Computed values

Formula; Case; Theory; Remark; Lowest unoccupied level of the slab (after the step, with any gaseous product gone, relative to vacuum) [eV]
(111) surface of germanium with every outermost atom terminated by a single hydrogen atom; etch step (*Ge)SiCl3 + HF(g) → *GeH + SiCl3F(g) (HF breaking the last Si-Ge back bond), 1.25 nm² cell; HSE06-D3(BJ)//r²SCAN+rVV10; its k-points omit Γ, so the gap may be too wide; -3.05